Simulation summary

Compound, Method, Remark, Allen-Feldman thermal conductivity at 300 K [W/(m K)], Thermal diffusivity a (T = 300 K) [mm²/s]
amorphous GeAsSe (atomic ratio Ge:As:Se = 28:29:43), r2SCAN+rVV10, a learned potential made the glass; this method failed its lab check; its conductivities tend to be low, 0.169, 0.120